Task: estimate the r²SCAN on r²SCAN+rVV10 geometries result for a free-standing (001) slab of monoclinic (P21/c) ZrO2 with 6 cation layers (2×1 cell, bare, doped with 2 Dy for Zr and 1 O vacancy per 54 Å² cell, dopants in the second cation layer) (remark: the same calculation in r2SCAN+rVV10 missed its lab check; includes a lasting rearrangement of the host; includes the doped film's leaving its phase with the dopants in the middle).
Answer: segregation energy of Dy from the film's middle, negative if favorable -0.260 eV per Dy